Calculated properties

detailed balance with unit sticking on optB88-vdW//rev-vdW-DF2 predicts that cyclo[C(CH2)CHCHCHCH] adsorbed on Ru(0001) (remark: the same calculation in rev-vdW-DF2 missed its lab check on binding energies) has a log10 k_des(200 °C) in s⁻¹ of -19.8, a log10 k_des(300 °C) in s⁻¹ of -13.1 and a log10 k_des(400 °C) in s⁻¹ of -8.5. detailed balance with unit sticking on r²SCAN+rVV10//rev-vdW-DF2 predicts that C2H2* on Mo(321) (remark: the same calculation in rev-vdW-DF2 missed its lab check on binding energies) has a log10 k_des(200 °C) in s⁻¹ of -27.1, a log10 k_des(300 °C) in s⁻¹ of -19.4 and a log10 k_des(400 °C) in s⁻¹ of -14.0.